| Crystal | Space group | System | Functional | Remark | Result |
|---|---|---|---|---|---|
| LiZnF3 | Pnma, No. 62 | - | DFT (LDA) | doubtful | hole mass (harmonic mean over directions) 2.165 m_e |
| Sc2GaN3 | I4/mmm, No. 139 | - | DFT-PBEsol | - | hole mass (harmonic mean over directions) 0.337 m_e; shear modulus (Hill average) 143.9 GPa; Young's modulus (Hill average) 351.4 GPa; elastic constant C11 418.9 GPa; elastic constant C12 68.78 GPa |
| elpasolite Cs2LiLaCl6 | - | +1.5% [001]/[110] shear strain | vdW-DF-cx | doubtful | hole mass (harmonic mean over directions) 1.797 m_e |
| ZrTiO4 | Cm | - | DFT (LDA) | - | hole mass (harmonic mean over directions) 1.662 m_e |